amorphous SiBCN with 8% H (modelled as Si28B24N54C8H10), reaction B-N + HF → B-F + H-N of one molecule with one B-N bond, at one 1.43 Å bond picked as typical, with the attacked B bonded to 3 N, and the leaving N to 3 B at angles of 111° and 123° to the bond, before the molecule comes by r2SCAN+rVV10 (remark: the glass is a bond-switching model) => Bader charge on the attacked B atom 2.26 e, q_Bader(leaving N) -2.26 e
pristine (0001) facet of α-phase Al₂O₃, Cl atom (in Cl2Hf; bonded to Hf, and to Al of the surface; one of 2 alike) of the adsorbed product of the step HfCl3* → HfCl2* + Cl* (earlier: HfCl4 dissociates at its bond to Cl), surface concentration Γ = 0.73 nm⁻² by HSE06 ΔSCF on r2SCAN+rVV10 geometries (remark: not checked against measurements; the product may have lower forms) => Cl 2p3/2 CLS vs. Hf-bonded Cl in gas-phase HfCl₄ -1.02 eV
orthorhombic zirconium monosilicide in Cmcm, point defect Zr_Si by r2SCAN + dilute-defect thermodynamics with r2SCAN vibrations (remark: not checked against measurements) => log10 of the equilibrium defect concentration per lattice site at 400 °C in the stoichiometric crystal -36.9, base-10 logarithm of the equilibrium number of defects per lattice site at 400 °C in off-stoichiometric material with 0.2 at.% excess silicon -56.8, base-10 logarithm of the equilibrium number of defects per lattice site at 400 °C in off-stoichiometric material with 0.2 at.% excess zirconium -8.7
InGaZnO₄ in the amorphous phase, In atom (bonded to 5 O; 3.90 Å from the defect) at an O vacancy holding one H (charge -1; as H on metal; the missing O was bonded to 1 In, 1 Ga and 2 Zn; nearest metals Ga at 2.0 Å, In at 2.1 Å, Zn at 2.3 Å, Zn at 2.4 Å and In at 3.6 Å) by DFT (r2SCAN) (remark: not checked against measurements; a learned potential made the glass; it may ionize in a larger cell; metals trap two of the electrons, and in HSE06 such forms are almost never as stable as charge +1; without the cell's charged background, about 0.2 eV higher per unit of positive charge; with the core hole its sign may differ) => initial-state In 1s binding energy relative to the average for indium in the defect-free film -0.16 eV, change in the atom's initial-state In 1s binding energy on introducing the defect -0.32 eV
subsurface interstitial O under the ferromagnetic Co(0001) surface, 2.1 O atoms/nm², lowest-energy site within 2.15 Å below the surface by rev-vdW-DF2 (remark: this method missed its lab check on pure metals) => energy of absorption of oxygen with respect to gaseous H₂O minus H₂ (negative when exothermic) 2.16 eV, energy with respect to surface-adsorbed O 2.54 eV
monoclinic arsenic triselenide in C2/m, point defect Zn_As, Wyckoff position 4i, 6-fold coordinated by Se, average bond length 2.68 Å by DD-RSH-CAM + a hydrogenic model with r2SCAN's band mass (remark: this method missed its lab check) => (-/0) charge transition level above the VBM 0.00 eV, (-/0) charge transition level below the CBM 0.94 eV
B4 zinc oxide, point defect Te_O, charge 0, atom: Zn with 3 O at 1.96 Å and 1 Te at 2.47 Å, 2.5 Å from the defect by PBEsol ΔSCF on r2SCAN geometries (remark: such values missed their lab check, which had only other elements) => binding-energy shift of the Zn 2p photoemission peak from its position in the defect-free material 0.23 eV
H_i in a-In-Ga-Zn-O (In:Ga:Zn = 3:1:1), 168-atom cell, configuration 8, Fermi energy at the conduction band edge, ½H₂ reference by DFT (r2SCAN) (remark: a learned potential made the glass; not checked against measurements; the trap may ionise in a larger cell) => most-stable-site formation energy (charge -1, OH plus two adjacent trapped electrons) 0.53 eV
gaseous Co(SiCl3)(CO)3, name: tricarbonyl(trichlorosilyl)cobalt by PBE0-D3(BJ)//ωB97X-D3(BJ) (remark: not checked against measurements) => E(neutral) − E(anion) with both at the neutral equilibrium geometry 1.28 eV
O vacancy with added NH near the interface of amorphous Al₂O₃ on amorphous InGaZnO₄, 0.6 angstroms inside the Al₂O₃ (amorphous) from interface 1 by HISS (remark: one site in one model; the passivant doesn't stay bonded at the defect; the same calculation in HSE06 missed its lab check) => thermodynamic transition level ε(+2/+1) relative to the valence band maximum of amorphous InGaZnO₄ 1.50 eV, thermodynamic transition level ε(+1/0) relative to the valence band maximum of amorphous InGaZnO₄ 1.72 eV
amorphous In-Ga-Zn-O (In:Ga:Zn = 2:1:1), O atom (bonded to 2 In and 2 Zn at 1.97 to 2.24 Å), quenched structure 1, no defects by LAK on r2SCAN geometries (remark: such values missed their lab check; a learned potential made the glass; the sign means little, as η is near 1) => ¹⁷O quadrupolar coupling constant C_Q -1.77 MHz
gaseous CoCl(OH), name: chloro(hydroxo)cobalt by binary-encounter-Bethe (BEB) theory on Hartree-Fock orbitals with an ωB97M-V threshold (remark: not checked against measurements; Hartree-Fock's electronic state may differ from DFT's) => electron-impact ionisation rate coefficient for Maxwellian electrons at kT = 2 eV 1.8e-16 m³/s, electron-impact ionisation rate coefficient for Maxwellian electrons at kT = 3 eV 1.5e-15 m³/s, electron-impact ionisation rate coefficient for Maxwellian electrons at kT = 5 eV 1e-14 m³/s, electron-impact ionisation rate coefficient for Maxwellian electrons at kT = 10 eV 5.3e-14 m³/s
H interstitial in an amorphous In-Ga mixed oxide (In:Ga = 1:5 by moles of metal), EF at the CBM, referenced to ½H₂ by DFT (r2SCAN) (remark: a learned potential made the glass; not checked against measurements) => inter-sample standard deviation of the defect formation energy at its most stable site, charge +1 0.20 eV, standard deviation among samples of the energy of formation at the energetically most favourable site for charge -1, considering only hydridic H at charge -1 0.22 eV
reaction cyclo[C(CF3)CHC(CF3)OSiHO]* → SiHOC(CF3)(CHC(CF3)(O))* on Ir(211) by rev-vdW-DF2 (remark: not checked against measurements) => ΔE of reaction with adsorbates at infinite separation 0.47 eV
amorphous In-Zn-O with In:Zn = 1:2, Zn atom (bonded to 4 O at 1.92 to 2.11 Å) (the lower in coupling of 2 such), quenched structure 1, no defects by LAK on r2SCAN geometries (remark: such values missed their lab check; a learned potential made the glass; the sign means little, as η is near 1) => ⁶⁷Zn NQCC (C_Q) -20.9 MHz
Co(CH3CH(CH3)NCHCHNC(CH3)CH3)(iPr-dad) adsorbed on Al/Co-terminated CoAl(110), iPr-dad: 1,4-diisopropyl-1,4-diazabutadiene by optB88-vdW//rev-vdW-DF2 (remark: the same calculation in rev-vdW-DF2 missed its lab check; the program warned about an electronic state) => E_f (vs. Co(s), CH₄(g), NH₃(g), H₂(g)) 12.27 eV
methylated amorphous SiO2 (a model of SiOCH), with 2.8 Si-CH3 and 1.4 OH per nm², reaction O-H* + hexyne → O-(hexyne·H)* (hexyne = 3-hexyne), 1.45 nm² cell by rev-vdW-DF2//r2SCAN+rVV10 (remark: r2SCAN+rVV10 missed its lab check on barriers; one patch of a glass that a learned potential made; the slab may have a lower form) => activation barrier relative to the adsorbed state 1.90 eV, transition-state energy relative to the separated reactants 1.18 eV
bare (111) face of copper, reaction HfCp(NMe2)3 → Hf(C5H5)(NMe2)2* + NMe2* (HfCp(NMe2)3 = (cyclopentadienyl)tris(dimethylamido)hafnium) at a full inhibitor layer of butyl(dimethylamino)dimethylsilane (bound by SiMe2(nBu)(NMe2) → SiC8H20N* + ½ H2; 1.3 per nm²), 1.48 nm² surface unit cell, gas-phase pressure of 10 Pa by transition-state theory on r2SCAN+rVV10 (remark: not checked against measurements; the inhibitors move aside, over an unknown barrier; with estimated vibrations) => log10(A / s⁻¹) for the reaction from the adsorbed state at 250 °C 9.8, log k (base 10, k in s⁻¹) for the surface reaction from the adsorbed state at 250 °C -4.9
CH₂CH_ads → C₂H₂_ads + H_ads on silicon-terminated NiSi₂(111) by RPBE//rev-vdW-DF2 (remark: not checked against measurements) => ΔE of reaction with adsorbates at infinite separation 0.61 eV
substitutional fluorine impurity (F_O) in amorphous Ga₂O₃, relative to half a molecule each of F₂ and O₂, electron chemical potential at the CBM, O site originally bonded to Ga at 1.81, 1.87 and 1.92 Å by hybrid DFT (HSE06) (remark: a learned potential made the glass; not checked against measurements; one site in one model; includes a lasting rearrangement of the glass) => defect formation energy E^f[X^q] for q = -1 0.30 eV
the reaction CH2C* → CH2* + C* on Ru(10-15) by harmonic transition-state theory on RPBE//rev-vdW-DF2 => log10 of the rate constant of the forward reaction in s⁻¹ at 200 °C 0.1, log10 of the rate constant of the forward reaction in s⁻¹ at 300 °C 2.4, log10 of the rate constant of the forward reaction in s⁻¹ at 400 °C 4.0, log10 of the reverse rate constant in s⁻¹ at 300 °C, per site at unit coverages 3.7
gas-phase reaction InH2Et → InH2 + Et by a collision-limit estimate on r2SCAN-D4//PBE0-D3(BJ) (remark: not checked against measurements) => log10 of an upper bound on the high-pressure rate constant in s⁻¹ at 200 °C -5.6, log10 of an upper bound on the high-pressure rate constant in s⁻¹ at 300 °C -1.4, log10 of an upper bound on the high-pressure rate constant in s⁻¹ at 400 °C 1.5
clean Si(001)-2×1, reaction Ga (adatom) + Si (top layer) → Ga (top layer) + Si (adatom) (an adatom's exchange into the top layer), 2.36 nm² cell by RPBE//r2SCAN+rVV10 (remark: not checked against measurements; a bare dimer is flat rather than buckled in some state) => reaction energy 0.70 eV, reaction energy for forming the product at the most favorable site found 0.31 eV
the gas-phase dissociative electron attachment e⁻ + IrMeF → IrMe + F⁻ by r2SCAN-D4//ωB97X-D3(BJ) (remark: not checked against measurements; a ground state's spin is unsure) => thermodynamic threshold energy at 0 K 0.93 eV